First-principles data

Within ωB97X-D3(BJ), gaseous TeI3⁺ (singlet, cation of: tellurium triiodide) is found to have a Te–I interatomic distance (central atom to ligand) of 2.608 Å, a θ<sub>min</sub>(I–Te–I) of 100 deg and a θ<sub>max</sub>(I–Te–I) of 101 deg.

gaseous TeI⁻ (singlet, anion of: tellurium monoiodide) was studied in ωB97X-D3(BJ), where its d(Te–I) equals 2.713 Å.